1. CaNiN in P42/mmc: PBEsol + Boltzmann transport (remark: the same calculation in r2SCAN missed its lab check) phonon-limited electrical resistivity along a at 373 K 3.76 μΩ-cm, c-axis phonon-limited resistivity at 373 K 134 μΩ-cm, average electrical resistivity over crystal directions at 373 K, phonon scattering only 5.56 μΩ-cm
2. tetragonal P42/nmc ZrO$_2$ with Nb substituting 12.5% of the cation sites and N substituting 6.25% of the anion sites, unstressed, disorder represented by a single Zr$_{28}$Nb$_4$O$_{60}$N$_4$ quasirandom cell: HSE06 (remark: the same calculation in r2SCAN+rVV10 missed its lab check; the tetragonal cell is distorted, and is tetragonal only on average) tr(ε^S)/3 (static, relative) 38.4, minimum principal value of the static relative permittivity tensor at fixed strain 19.5, intermediate principal clamped static permittivity ε^S 45.8, highest principal static k value at fixed strain 49.9
3. the aqueous reaction HCl + GeF(OH)2(OSiH3) → SiH3(OH) + GeFCl(OH)2, undissociated molecules at 1 mol/L in pure water, no explicit solvent: r2SCAN-D4/SMD//B3LYP-D4 (remark: checked against only a few measurements) Gibbs free energy of reaction at 25 °C -27.4 kJ/mol
4. perovskite SrTiO$_3$ with 7 Sr replaced by Ba in a supercell of 8 formula units, one SQS supercell relaxed to zero stress, R3m symmetry, a$_{pc}$ ≤ b$_{pc}$ ≤ c$_{pc}$, monodomain, fixed-strain response at T = 0 K: LDA (remark: the same calculation in r2SCAN+rVV10 missed its lab check; seems to include a switch that may be irreversible; the cell is polar, so this may be a frozen ferroelectric's response; omits the quantum motion that keeps real SrTiO3 non-polar) dielectric constant along c between fields of ±1 MV/cm 257, field-induced polarization at 1 MV/cm along c (stiffer field polarity) 6.68 μC/cm², stored energy density U for a 1 MV/cm field in the less polarizable sense of the c axis 3.00 J/cm³, induced polarization at 1 MV/cm in the softer direction along the c axis 38.69 μC/cm², W$_{st}$ at 1 MV/cm (field along the softer of ±c) 3.37 J/cm³
5. m-HfO$_2$, Re incorporated on the Hf sublattice ($\mathrm{Re_{Hf}}$), spin-polarized, total moment 0 μB at charge state -3 and 1 μB at charge state -4, not the lowest-energy structure but a metastable one at charge state -3: r2SCAN (remark: one charge is never the lowest (negative U); a lower electronic state was found; the host also self-traps holes; such barriers missed their lab check, and real ones can be far lower) classical thermal barrier for hole capture from the 1D configuration-coordinate model, starting charge state -4 2.37 eV, E$_b$ (Marcus), hole capture, q = -4 1.71 eV
6. the reaction [CH3][N]1[Si]2[N]([CH3])[C]12[CH3]* → cyclo[C(CH3)N(CH3)SiN(CH3)]* on Ru(10-11): optB88-vdW//rev-vdW-DF2 (remark: not checked against measurements; a bond is so stretched that an adsorbate may be little more than its pieces) reaction energy for separately adsorbed reactants and products 0.00 eV
7. 3C-SiC in F-43m, vacancy of C, 3C polytype, charge +1, spin 1/2, about Cs symmetry, nucleus: Si with 3 C at 1.86 to 1.90 Å, with the most spin: HSE06 (remark: the isotropic part lacks core polarization) eigenvalue of A(²⁹Si) closest to zero -107 MHz, middle principal silicon-29 HFC value by magnitude -110 MHz, largest-magnitude principal value of the ²⁹Si hyperfine tensor -163 MHz
8. NTi, C hopping between interstitial positions, path: the lowest for long-range travel: r2SCAN (remark: not checked against measurements) diffusion barrier 1.91 eV, activation volume for migration (positive when the barrier increases with pressure) -1.7 Å^3, rate of change of the diffusion barrier with equibiaxial tensile strain in the (001) plane, lowest value over orientations 33 meV/%, maximum ∂E$_m$/∂ε$_{biax}$ over orientations, (001) plane, tensile strain positive 56 meV/%, (∂E$_m$/∂ε)_min over orientations, uniaxial stress along [100], tension positive 14 meV/%, highest change in migration barrier per unit tensile strain over all orientations, uniaxial stress along [100] 33 meV/%